First-principles data

At the DFT (r2SCAN) level, Ba3RhAs3 (C2/m) shows a crystal density of 5.78 g/cm3, an E_compound − E_competing phases of 74 meV per atom and a cohesive energy (E_coh) of 4.01 eV per atom. At the r²SCAN+rVV10 level, WTa2O7 (P2_1, monoclinic) shows a crystal density of 9.56 g/cm3, an E_compound − E_competing phases of 67 meV per atom and a cohesive energy (E_coh) of 7.27 eV per atom. According to r²SCAN+rVV10, Sc5S6 (P-31c, trigonal) has a crystal density of 3.24 g/cm3, a cohesive energy (E_coh) of 5.78 eV per atom and a D(EF) of 0.333 per eV per atom. At the DFT (r2SCAN) level, VHgTe2 (P6_3/mmc, hexagonal) shows a crystal density of 7.39 g/cm3, an E_compound − E_competing phases of 128 meV per atom and a cohesive energy (E_coh) of 2.71 eV per atom. According to DFT (r2SCAN), TiNaKF6 (P6_3/mmc, hexagonal) has a crystal density of 2.69 g/cm3, an E_compound − E_competing phases of 151 meV per atom and a cohesive energy (E_coh) of 4.67 eV per atom. At the r²SCAN+rVV10 level, Sc3Se3S (Cm, monoclinic) shows a crystal density of 4.25 g/cm3, an E_compound − E_competing phases of 41 meV per atom, a cohesive energy (E_coh) of 5.41 eV per atom and a D(EF) of 0.44 per eV per atom. At the r²SCAN+rVV10 level, BiCu2V (P4/mmm, tetragonal) shows a crystal density of 9.74 g/cm3, an E_compound − E_competing phases of 78 meV per atom, a cohesive energy (E_coh) of 3.88 eV per atom and a D(EF) of 0.34 per eV per atom. At the DFT (r2SCAN) level, Ta4WFe (P4/mmm) shows a crystal density of 16.19 g/cm3, a cohesive energy (E_coh) of 7.46 eV per atom and a D(EF) of 0.661 per eV per atom. According to r²SCAN+rVV10, IrBa3O5 (C2/c, monoclinic) has a crystal density of 7.59 g/cm3, an E_compound − E_competing phases of 3 meV per atom and a cohesive energy (E_coh) of 5.52 eV per atom. According to DFT (r2SCAN), Mn4C (Pm-3m) has a crystal density of 6.02 g/cm3, an E_compound − E_competing phases of -29 meV per atom, a cohesive energy (E_coh) of 4.18 eV per atom and a D(EF) of 0.42 per eV per atom. At the r²SCAN+rVV10 level, Tl3CoO12H12 (R-3, rhombohedral) shows a crystal density of 5.86 g/cm3, an E_compound − E_competing phases of 15 meV per atom and a cohesive energy (E_coh) of 3.68 eV per atom. At the DFT (r2SCAN) level, Ag2Pd5Si3 (Cmc2_1, orthorhombic) shows a crystal density of 9.15 g/cm3, an E_compound − E_competing phases of 63 meV per atom, a cohesive energy (E_coh) of 4.47 eV per atom and a D(EF) of 0.27 per eV per atom. According to r²SCAN+rVV10, InNi2Sb3 (P3, trigonal) has a crystal density of 7.25 g/cm3, an E_compound − E_competing phases of 59 meV per atom, a cohesive energy (E_coh) of 3.67 eV per atom and a D(EF) of 0.32 per eV per atom. According to r²SCAN+rVV10, Al4As2Se3 (P2_1, monoclinic) has a crystal density of 3.80 g/cm3, an E_compound − E_competing phases of 14 meV per atom and a cohesive energy (E_coh) of 4.05 eV per atom. At the DFT (r2SCAN) level, Bi3Pd2YSr (Pmm2, orthorhombic) shows a crystal density of 8.70 g/cm3, an E_compound − E_competing phases of 63 meV per atom, a cohesive energy (E_coh) of 3.76 eV per atom and a D(EF) of 0.41 per eV per atom. According to DFT (r2SCAN), InMg3N3 (Ima2, orthorhombic) has a crystal density of 4.20 g/cm3, an E_compound − E_competing phases of 23 meV per atom and a cohesive energy (E_coh) of 3.79 eV per atom. According to DFT (r2SCAN), ordered Cs0.5Li0.5F (I4/mcm, tetragonal) has a crystal density of 3.77 g/cm3, an E_compound − E_competing phases of 177 meV per atom and a cohesive energy (E_coh) of 3.85 eV per atom. According to DFT (r2SCAN), BeMgO2 (Pna2_1, orthorhombic) has a crystal density of 3.00 g/cm3, an E_compound − E_competing phases of 103 meV per atom and a cohesive energy (E_coh) of 5.67 eV per atom. According to DFT (r2SCAN), filled skutterudite Fe4CaAs12 (no spin) has a crystal density of 6.80 g/cm3, a cohesive energy (E_coh) of 3.48 eV per atom and a D(EF) of 1.156 per eV per atom. According to DFT (r2SCAN), Hf2AlO3 (Amm2, orthorhombic) has a crystal density of 7.98 g/cm3, an E_compound − E_competing phases of 98 meV per atom, a cohesive energy (E_coh) of 7.02 eV per atom and a D(EF) of 0.13 per eV per atom. At the r²SCAN+rVV10 level, SnPtO (P-1, triclinic) shows a crystal density of 12.12 g/cm3, an E_compound − E_competing phases of 91 meV per atom, a cohesive energy (E_coh) of 5.27 eV per atom and a D(EF) of 0.21 per eV per atom. According to DFT (r2SCAN), W4B (I-4m2) has a crystal density of 18.10 g/cm3, an E_compound − E_competing phases of 13 meV per atom, a cohesive energy (E_coh) of 7.76 eV per atom and a D(EF) of 0.35 per eV per atom. At the DFT (r2SCAN) level, AlTaCu2 (C2/m, monoclinic) shows a crystal density of 10.13 g/cm3, an E_compound − E_competing phases of 105 meV per atom, a cohesive energy (E_coh) of 4.98 eV per atom and a D(EF) of 0.49 per eV per atom. At the DFT (r2SCAN) level, AlZnAgO3 (P3, trigonal) shows a crystal density of 6.12 g/cm3, an E_compound − E_competing phases of 36 meV per atom, a cohesive energy (E_coh) of 4.71 eV per atom and a D(EF) of 0.05 per eV per atom. According to DFT (r2SCAN), InTiSrSi2 (Cmcm, orthorhombic) has a crystal density of 4.62 g/cm3, an E_compound − E_competing phases of 319 meV per atom, a cohesive energy (E_coh) of 3.96 eV per atom and a D(EF) of 0.55 per eV per atom. According to r²SCANh, Ta3CaO6 (Immm, orthorhombic) has a crystal density of 9.42 g/cm3 and an E_compound − E_competing phases of 18 meV per atom. At the DFT (r2SCAN) level, Ti2In3N5 (P-3, trigonal) shows a crystal density of 6.41 g/cm3, an E_compound − E_competing phases of 96 meV per atom, a cohesive energy (E_coh) of 4.81 eV per atom and a D(EF) of 0.16 per eV per atom. According to r²SCAN+rVV10, Bi4Sn2AuNi (C2/m, monoclinic) has a crystal density of 9.98 g/cm3, an E_compound − E_competing phases of 26 meV per atom, a cohesive energy (E_coh) of 3.31 eV per atom and a D(EF) of 0.31 per eV per atom. According to r²SCAN+U, Hf2GeO6 (P321, trigonal) has a crystal density of 8.59 g/cm3. At the DFT (r2SCAN) level, Re2Mo3C (P4_132, cubic) shows a crystal density of 13.59 g/cm3, an E_compound − E_competing phases of 82 meV per atom, a cohesive energy (E_coh) of 6.59 eV per atom and a D(EF) of 0.80 per eV per atom. At the DFT (r2SCAN) level, Ag15Sc11Ge21 (Pmm2, orthorhombic) (no spin) shows a crystal density of 6.65 g/cm3, a cohesive energy (E_coh) of 3.95 eV per atom and a D(EF) of 0.239 per eV per atom. According to r²SCAN+U, ZrNi2ZnO5 (Cmcm, orthorhombic) has a crystal density of 6.06 g/cm3 and an E_compound − E_competing phases of 267 meV per atom.